First-principles data

formula	space group	functional	remark	result
MnNi4Si	C2/m	r2SCAN	metallic, and in good metals electrons carry most of the heat	bulk modulus divided by modulus of rigidity 2.54; longitudinal sound velocity v_L 6.17 km/s; transverse acoustic velocity 3.13 km/s; mean sound velocity v_m 3.51 km/s; Debye temperature 471 K; minimum lattice thermal conductivity κ_min 1.4 W m⁻¹ K⁻¹
CsZnRhF6	Imma	r2SCAN	-	a-axis hole mass m_h,a 2.5 m_0; hole eff. mass (b direction) 12 m_0; effective mass of holes in the c direction 22 m_0
NaCuTe	P4/nmm	GW (G0W0@r2SCAN)	-	QP renormalization factor Z_VBM 0.74; quasiparticle weight at the conduction band minimum 0.80
CoNi2RhIr	P2_1/m	r2SCAN	-	bulk modulus 240 GPa
PbLu2Se4	Pnma	r2SCAN+rVV10	-	mean atomic volume 26 Å3/atom
Zr3SnC	Cmcm	r2SCAN	metallic, and in good metals electrons carry most of the heat	bulk modulus divided by modulus of rigidity 1.72; longitudinal sound velocity v_L 5.78 km/s; transverse acoustic velocity 3.31 km/s; mean sound velocity v_m 3.68 km/s; Debye temperature 410 K; minimum lattice thermal conductivity κ_min 0.97 W m⁻¹ K⁻¹
Na3PaPu2Se6	C2/m	r2SCAN+rVV10	-	abs(m_spin) on Pa (SOC) 1.01 Bohr magnetons; abs(m_spin) on Pu (SOC) 4.87 Bohr magnetons; total spin magnetic moment with spin-orbit coupling 11.61 μB per formula unit
Li4SmY3Te8	R-3m	r2SCAN+rVV10 shifted to the HSE06 gap	-	refractive index in the long-wavelength limit 2.76; electronic contribution to the dielectric constant 7.63; n(589 nm) 3.16; birefringence in the long-wavelength limit 0.119; birefringence (λ = 589 nm) 0.242; lowest photon energy with direct absorption coefficient α_dir ≥ 1 μm⁻¹ 2.73 eV
Y3Rh3Zn	Cmcm	r2SCAN	-	bandwidth of hyperbolic dispersion 0.00 eV; mean imaginary dielectric constant ε₂ due to interband transitions at wavelengths of 800 to 2500 nm 33
Th2U2N7	Fd-3m	r2SCAN	-	bandgap calculated with spin–orbit coupling (SOC) 0.00 eV
ZrPd7As2	I4/mmm	r2SCAN	metallic, and in good metals electrons carry most of the heat	bulk modulus divided by modulus of rigidity 3.67; longitudinal sound velocity v_L 4.69 km/s; transverse acoustic velocity 2.10 km/s; mean sound velocity v_m 2.36 km/s; Debye temperature 277 K; minimum lattice thermal conductivity κ_min 0.76 W m⁻¹ K⁻¹
K3LaSb2Te6	C2/m	r2SCAN+rVV10	-	mean net atomic charge of K from Bader analysis 0.79 e; mean net atomic charge of La from Bader analysis 1.74 e; mean net atomic charge of Sb from Bader analysis 0.75 e; mean net atomic charge of Te from Bader analysis -0.93 e
Hf5N2	C2/c	r2SCAN	-	plasma frequency ω_p 2.22 eV; root-mean-square Fermi velocity 2.31 ×10⁵ m/s; electrical resistivity times electron MFP 25.0 ×10⁻¹⁶ Ω m²; smallest intraband plasma frequency 2.12 eV; highest plasma frequency ω_p in any direction 2.35 eV; resistivity scaling figure of merit ρλ for the best axis 22.1 ×10⁻¹⁶ Ω m²
ScNbMo4	F-43m	r2SCAN	-	formation energy 0.0 eV atom⁻¹
Rh3As2	P21/m	r2SCAN	-	Rh-4d N(E_F) per eV per Rh atom 0.46; As-4s N(E_F) per eV per As atom 0.042; As-4p N(E_F) per eV per As atom 0.22
half-Heusler LiInGe	F-43m	r2SCAN	-	Im ε_inter at ħω = 3 eV 20; Im ε_inter at ħω = 5 eV 6.5
RbCuBr6	P-1	r2SCAN+rVV10	-	convex hull distance ΔE_hull 49 meV atom⁻¹; atomization energy per atom 2.37 eV atom⁻¹; ρ 4.36 g cm⁻³
CaPdAl5	P4/mmm	r2SCAN	-	abs. cross section per particle volume (small sphere in water, 400–700 nm) 13 μm²/μm³; abs. cross section per particle volume (small sphere in water, 700–1350 nm) 4.9 μm²/μm³
PdPt2Ga2	C2/m	r2SCAN	-	formation energy -0.6 eV atom⁻¹
SrAgScF6	P-31c	r2SCAN + SOC	-	valence-band spin splitting 0.00 meV; VB spin-splitting coefficient α 0.00 eV Å; spin-splitting energy ΔE (CB) 0.00 meV; coefficient α of the linear-in-k spin splitting in the conduction band 0.00 eV Å
NbRuAu	Cmcm	r2SCAN	-	elastic modulus c44 28.2 GPa; elastic modulus c55 88.6 GPa; elastic modulus c66 86.6 GPa
C14H14N2O2S	P-1	r2SCAN+rVV10	-	nearest-neighbour H–N distance 1.04 angstrom; nearest-neighbour C–H distance 1.08 angstrom; nearest-neighbour C–O distance 1.24 angstrom; nearest-neighbour C–N distance 1.29 angstrom; closest C–C contact distance 1.37 angstrom; nearest-neighbour C–S distance 1.71 angstrom
TiCo6P4	P-6m2	r2SCAN	-	Im ε_inter at ħω = 0.5 eV 30; Im ε_inter at ħω = 0.75 eV 34; Im ε_inter at ħω = 1 eV 30; Im ε_inter at ħω = 1.25 eV 23; Im ε_inter at ħω = 1.5 eV 24; Im ε_inter at ħω = 2 eV 26
BaSi7N10	Pc	r2SCAN shifted to the HSE06 gap	-	refractive index in the long-wavelength limit 1.97; electronic contribution to the dielectric constant 3.89; n(589 nm) 2.00; birefringence in the long-wavelength limit 0.015; birefringence (λ = 589 nm) 0.016; Abbe number V_d 45